Computed values

ωB97M-V/SMD//B3LYP-D4 run on Si–Si bond rupture in aqueous medium with HF as the etching species (silicon represented by the cluster Si(SiH3)F2–SiH3), 1 further explicit water, etchant at 1 mol/L, direct path with no adduct (remark: this method missed its lab check) finished: Gibbs energy of the reactant complex relative to the separated reactants (25 °C) = 21.2 kJ/mol, Gibbs energy of the transition state relative to the separated reactants (Si-F forms, Si-Si breaks and 2 H transfers, 25 °C) = 114.1 kJ/mol, Gibbs energy of the product complex relative to the separated reactants (25 °C) = -107.0 kJ/mol
rev-vdW-DF2//r2SCAN+rVV10 run on amorphous Al2O3 with 7.2 OH per nm², full inhibitor layer of 2,2,6,6-tetramethyl-3,5-heptanedione (enol) (bound by Hthd + OH* → C11H19O2* + H2O), 1.11 nm² cell, 1.8 molecules per nm² (remark: r2SCAN+rVV10 missed its lab check on layers' densities and losses; one patch of a glass that a learned potential made; the slab has a lower form) finished: mean reaction energy per molecule = -0.74 eV, reaction energy of putting back the most weakly held molecule = -0.73 eV
r2SCAN+rVV10 run on (La_Hf, V_O) defect pair at the 180° domain wall parallel to (010) in the polar orthorhombic Pca2₁ phase of Hf0.5Zr0.5O2, with the tetragonal pattern kept and the polar layers in register, cations ordered in planes that alternate along c, charge +1, defect at (0, 0, 0) and (-0.25, -0.25, 0.25) of the non-polar parent's cell, 3-fold O site, one defect per 53 Å² of wall (remark: the defect changes its form as the wall passes) finished: shortest bond of La (at its best place at the wall) = 2.28 Å, Bader charge of La (at its best place at the wall) = 2.12 e
r²SCAN run on Si3≡Si• dangling bond near the HfO2/Si(001) interface, 0.7 Å into the Si from interface 2, the lower (001) face of Si against HfO2, total charge +1, reaction: Si-H + H on an anion → bare Si + H2 (remark: one path at one site in one model; may include a change elsewhere in the stack; only H's modes are counted, with one too many at the saddle; the same calculation in HSE06 missed its lab check) finished: zero-point correction to the forward barrier (with hydrogen) = -0.126 eV, zero-point correction to the forward barrier (with deuterium) = -0.089 eV, zero-point correction to the reverse barrier (with hydrogen) = -0.002 eV, zero-point correction to the reverse barrier (with deuterium) = -0.002 eV, zero-point correction to the reaction energy (with hydrogen) = -0.123 eV, zero-point correction to the reaction energy (with deuterium) = -0.087 eV
rev-vdW-DF2 with HSE06 band edges run on gallium antimonide, Ge_Sb defect, with the pure elements as reservoirs (remark: an unsure finite-size correction; not checked against measurements) finished: formation energy with Fermi level in mid gap = 0.08 eV, most stable charge with Fermi level in mid gap = -1 e
PBE0-D3(BJ)//ωB97X-D3(BJ) run on cleavage of the MoCl5–SH bond in gas-phase MoCl5(SH) (remark: not checked against measurements) finished: bond dissociation energy at 0 K = 0.75 eV
harmonic transition-state theory on rev-vdW-DF2 run on the reaction BH3* → BH2* + H* on Mo(110) precovered with 1.7 (CH3)3CN per nm², 1.75 nm² cell (remark: this method missed its lab check on clean surfaces' barriers; any barrier to entering the layer is left out) finished: log10 of the reaction probability per collision from the gas (300 °C, if the layer doesn't block it) = 0.0
PBEsol ΔSCF on r2SCAN+rVV10 geometries run on bare Si(100) slab with p(2×2) dimer buckling, Cl atom (bonded to In) of intact adsorbed InCl3, coverage 0.85 per nm² (remark: its lab check passed, but had no case like this; partly dissociated, with a bond stretched by over 18%; at best metastable, as a reacted form is lower; a charge-transfer final state, so the main line may lie higher) finished: core-level Cl 2p3/2 binding energy (from the vacuum level of the adsorbate-free surface, calibrated to one measured line) = 202.85 eV
rev-vdW-DF2//r2SCAN+rVV10 run on clean TiN (100) facet, reaction WF6 → WF5* + F* at a full inhibitor layer of aniline (bound by aniline → C6H6N* + ½ H2; 4.5 per nm²), 1.78 nm² cell (remark: not checked against measurements; other bonds change too) finished: reaction energy (from the separated reactants to the adsorbed products) = -1.18 eV
r²SCAN run on interstitial H in amorphous In-Sn-Zn oxide (In:Sn:Zn = 3:1:2), charge -1, as a hydroxyl whose O is bonded to Sn at 2.13 Å, In at 2.17 Å, with the next O 1.71 Å from H (remark: a learned potential made the glass; this method's wavenumbers just missed their lab check) finished: harmonic O-H stretch wavenumber = 3120 cm-1, O-H bond length = 0.995 Å, Bader charge of H = 0.62 e
transition-state theory on r2SCAN+rVV10 run on W(110) (clean surface), reaction HfCp(NMe2)3 → C11H22HfN3* + H* (by C-H scission; HfCp(NMe2)3 = (cyclopentadienyl)tris(dimethylamido)hafnium) at a full inhibitor layer of butanoic acid (bound by nPrCOOH → C4H7O* + O* + ½ H2; 4.0 per nm²), less one molecule per cell,, 1.48 nm² cell, gas at 10 Pa (remark: not checked against measurements; with estimated vibrations) finished: Arrhenius activation energy of the reaction from the adsorbed state (250 °C) = 1.01 eV, log10 of the prefactor of the reaction from the adsorbed state in s⁻¹ (250 °C) = 13.1, log10 of the rate constant of the reaction from the adsorbed state in s⁻¹ (250 °C) = 3.3, log10 of the reverse rate constant in s⁻¹ (250 °C) = 4.3, log10 of the reaction probability per collision (250 °C) = -2.7
PBEsol run on strontium-doped HfO2 in the polar Pca2_1 phase, Sr on 3.12% of cation sites with compensating V_O on 1.56% of O sites, (001) film at -1% biaxial strain, one quasi-random Hf31SrO63 cell, single domain, axis 1 the long one and 3 along the polarization as counted from fluorite (remark: not checked against measurements) finished: piezoelectric constant e33 = -1.05 C/m², piezoelectric constant e31 = -1.06 C/m², piezoelectric constant e32 = -1.46 C/m², piezoelectric constant e15 = -0.12 C/m², piezoelectric constant e24 = 0.66 C/m²
rev-vdW-DF2 run on decomposition of adsorbed CCHC to adsorbed CCC and adsorbed H on silicon-terminated TiSi(210) (indexed with b < c < a) (remark: this method missed its lab check) finished: activation barrier from the adsorbed reactant = 1.59 eV
ωB97X-D3(BJ) run on gaseous RuH(CO)4⁺, singlet, cation of: tetracarbonylhydridoruthenium finished: Ru-H distance = 1.532 Å, Ru-C distance (center to ligand) = 1.987 Å, smallest C-Ru-C angle = 90 degrees, largest C-Ru-C angle = 173 degrees, C-Ru-H angle = 86 degrees
LAK on r2SCAN geometries run on a-In–Ga–Zn–O with cation ratio In:Ga:Zn = 1:3:2, O atom (bonded to 1 Ga and 3 Zn at 1.87 to 2.15 Å), defect-free, quenched sample 1 (remark: such values missed their lab check; a learned potential made the glass) finished: quadrupole coupling C_Q of ¹⁷O = -3.01 MHz
r2SCAN+rVV10//rev-vdW-DF2 run on Al(CH3CH(CH2)CH3)Cl* on Al/Ir-terminated IrAl(110) (remark: the same calculation in rev-vdW-DF2 missed its lab check) finished: formation energy (against Al(s), CH4(g), HCl(g) and H2(g)) = -0.52 eV
r2SCAN+rVV10 run on tetragonal (P42/nmc) HfO2 with Sc on 12.5% of the cation sites and Ta on 12.5% of the cation sites, stress-free, one quasi-random Hf24Sc4Ta4O64 cell (remark: the tetragonal cell is distorted, and is tetragonal only on average) finished: effective coordination number of Sc = 6.1, mean bond length of Sc = 2.138 Å, effective coordination number of Hf = 6.6, mean bond length of Hf = 2.130 Å, effective coordination number of Ta = 5.7, mean bond length of Ta = 2.000 Å
PBEsol run on a (101) superlattice of rutile TiO2 and SiO2, 1 and 1 cation planes in turn, stress-free, space group P21, the ideal rutile cell's axes (remark: the same calculation in r2SCAN+rVV10 missed its lab check; the cell is polar, so this may be a frozen ferroelectric's response; undoped rutile TiO2 comes out much too soft) finished: soft-mode frequency along a = 125 cm-1, soft-mode frequency along b = 117 cm-1, soft-mode frequency along c = 204 cm-1, soft-mode share of the ionic permittivity along a = 0.74, soft-mode share of the ionic permittivity along b = 0.56, soft-mode share of the ionic permittivity along c = 0.38
HSE06 run on monoclinic hafnium oxide [P2_1/c], F_O-F_O, in its lowest form at each charge (remark: not checked against measurements) finished: relaxation volume (charge -1, Fermi level at the valence band top) = -1.2 Å³, relaxation volume (charge -1, Fermi level at the conduction band bottom) = -1.3 Å³
LAK on r2SCAN geometries run on low-density amorphous InGaZnO4 (4.75 g/cm³), Ga atom (bonded to 4 O; 3.25 Å from the defect) at an O vacancy holding two H (charge +2; as one H on metal and a hydroxyl; the missing O was bonded to 2 In, 1 Ga and 1 Zn; nearest metals Zn at 2.0 Å, Ga at 2.1 Å, In at 2.6 Å, In at 2.7 Å and Ga at 3.3 Å) (remark: such values missed their lab check; a learned potential made the glass) finished: quadrupole coupling C_Q of ⁷¹Ga = -17.9 MHz
CCSD(T)//ωB97X-D3(BJ) run on gas-phase dissociative electron attachment e⁻ + Ga(OiPr) → Ga + OiPr⁻ (remark: not checked against measurements) finished: thermochemical threshold energy at 0 K = 2.41 eV
r2SCAN+rVV10 run on monoclinic (P21/c) ZrO2 with Y on 12.5% of the cation sites and compensating vacancies on 3.12% of the O sites, with the dopants clustered on neighbouring sites, stress-free, Zr28Y4O62 cell finished: mean Born effective charge of Y = 3.90 e, mean Born effective charge of Zr = 5.22 e, mean Born effective charge of O = -2.61 e
transition-state theory on r2SCAN+rVV10 run on amorphous phosphosilicate with a 1:8 phosphorus-to-silicon atom ratio (represented by Si32P4O74), reaction P=O + H2O → P(OH)-OH of one molecule with one P=O bond, at one 1.46 Å bond picked as typical, with the attacked P bonded to 4 O, and the double bond's O to 1 P (remark: not checked against measurements; the glass is a bond-switching model; no tunnelling or back reaction) finished: log10 of the prefactor in s⁻¹ (including the zero-point term, 900 °C) = 12.4
r²SCAN run on Si dangling bond (backed by two Si and one O) with added Cl near the interface of HfO2/SiO2 on Si(001), 0.6 Å into the Si from interface 1, the upper (001) face of Si against SiO2 (remark: one site in one model; shallow levels aren't counted; a lower structure may be missing) finished: stable charge across the gap of Si = 0.00 e
scalar-relativistic r2SCAN run on neutral P atom interacting with a neutral Mo atom in vacuum, lowest electronic state found, positive if the Mo end is positive finished: dipole moment (0.5 Å apart) = 0.09 D, dipole moment (0.6 Å apart) = 0.09 D, dipole moment (0.7 Å apart) = 2.72 D, dipole moment (0.8 Å apart) = 2.21 D, dipole moment (0.9 Å apart) = 0.07 D, dipole moment (1 Å apart) = 1.29 D
r²SCAN run on amorphous In-Ga-Zn oxide (In:Ga:Zn = 4:2:3), O atom (bonded to 1 In and 2 Zn; to 2 In and 2 Zn without the defect; 3.50 Å from the defect) at an O vacancy (charge 0; the missing O was bonded to 1 In, 1 Ga and 1 Zn; nearest metals In at 1.4 Å, Zn at 1.9 Å, Zn at 2.7 Å, Ga at 3.1 Å and In at 3.4 Å) (remark: such values missed their lab check; a learned potential made the glass) finished: quadrupole coupling C_Q of ¹⁷O = 2.92 MHz, field-gradient asymmetry η = 0.42
HSE06-D3(BJ)//r2SCAN+rVV10 run on LaF3(0001), ligand transfer F* + SiCl2(CH3)2 → Cl* + SiFCl(CH3)2, which hands Cl to a top La atom (originally bonded to 9 F), 1.33 nm² cell (remark: not checked against measurements) finished: adsorption energy before reaction (negative if bound) = -0.78 eV
HSE06 run on SiO2/4H-SiC structure with polar interfaces, Si atom (bonded to 3 C at 1.85 to 1.86 Å and 1 Si at 2.24 Å; bonded to the added Si; 5.6 Å into the 4H-SiC from the interface at the Si face (0001) of 4H-SiC) at Si on C's site (charge +1; spin moment 1 μB; 6.4 Å into the 4H-SiC from the interface at the Si face (0001) of 4H-SiC) in a stack (remark: one small model of the interface; not converged with the cell's size) finished: intrinsic-atomic-orbital (IAO) charge of Si (ground state) = 0.89 e
PBE0-D3(BJ)/SMD//B3LYP-D4 with 12 explicit outer waters run on the aqueous equilibrium [Hf(OH)4(H2O)2] + C2H6O2 ⇌ [Hf(C2H5O2)(OH)3(H2O)] + 2 H2O, ligand, in any protonation state: ethylene glycol (remark: not checked against measurements, and ωB97M-V/SMD's mean absolute error on binding constants is 1.8 log units) finished: log10 of the equilibrium constant at 25 °C = 2.8
r2SCAN on r2SCAN+rVV10 geometries run on clean (110)-oriented RuAl surface, surface Al atom (bonded to 6 Ru and 4 Al, and to Cl of the adsorbate; level with the adsorbate-free surface's top heavy atom; one of 2 alike) beside reacted SnCl4 (split into Cl2Sn (on Ru) and 2 × Cl (on Al and Ru)), coverage 1.00 per nm² (remark: other products may be lower) finished: Bader charge of Al (ground state) = 1.93 e, Bader charge of Al (with the core hole, counting its charge) = 0.60 e
ωB97M-V//ωB97X-D3(BJ) run on gas-phase dissociation ZnEt2(thf)⁺ → ZnEt(thf)⁺ + C2H5, thf: tetrahydrofuran (remark: not checked against measurements) finished: dissociation energy at 0 K = 0.60 eV
r2SCAN + harmonic transition-state theory run on divanadium nitride [P-31m], hydrogen hopping between interstitial positions, no tunneling, in the fastest direction, within the (001) plane (remark: not checked against measurements; reaching this path from the most stable site may cost more) finished: log10 of the diffusivity in m²/s (100 °C) = -16.1, log10 of the diffusivity in m²/s (400 °C) = -11.7, log10 of the diffusivity in m²/s (800 °C) = -9.7, activation energy of diffusion (Arrhenius slope at 400 °C) = 0.72 eV, log10 of the diffusion prefactor D0 in m²/s (400 °C) = -6.3